crystal  space group  system  method  remark  result
Ca₆PtAg  Amm2, no. 38  +0.75% uniaxial strain parallel to [010]  TM  -  density of states within about 0.2 eV of the Fermi level 0.760 states/eV per atom
Pb4S2SeTe  I-4m2  -  MS-B86bl  -  calculated band gap 0.29 eV
Ba₂Ag₂S₂Se  C2/m, no. 12  -  AM05  -  hole mass (harmonic mean over directions) 0.748 m_e
Cu₂GaBS₄  I4̄, no. 82  -  PET-OMAD-S (machine-learned potential)  -  shear modulus (Hill average) 45.69 GPa; Young's modulus (Hill average) 118.8 GPa; elastic constant C11 138.1 GPa; elastic constant C12 79.86 GPa; elastic constant C13 79.53 GPa; elastic constant C33 140.5 GPa
Nb₄InGaC₂  P6̄m2, no. 187  -  PBEsol  -  volume 14.8 Å³ per atom
TaMoC₂  R3m, no. 160  -  r²SCAN  -  resistivity times mean free path, ρλ (in the basal plane) 12.96 10⁻¹⁶ Ω m²; resistivity times mean free path, ρλ (along c) 7.728 10⁻¹⁶ Ω m²
LiHfIrSn  F4̄3m, no. 216  -  MS2  -  volume 16.3 Å³ per atom
GaAl₃P₂Sb₂  P4̄m2, no. 115  +1% uniaxial strain parallel to [001]  r²SCAN+D4+SOC  -  volume 24.3 Å³ per atom
K₂RbScI₆  R3, no. 146  in the unit cell of K₂RbYI₆  PBEsol  -  mean distance to the nearest neighbour 3.087 Å; mean distance from the Sc site to its 6 nearest neighbours 2.889 Å
Ca₈Pd₃Au  P422, no. 89  -  PBEsol  -  bulk modulus 40 GPa
Zr₄CN₂  I4/mmm, no. 139  -  rev-vdW-DF2  -  density of states within about 0.2 eV of the Fermi level 0.522 states/eV per atom
MoNi₃  R3̄m, no. 166  -  MACE-MPA-0 (machine-learned potential)  without LO-TO splitting  highest zone-center phonon frequency 219 cm⁻¹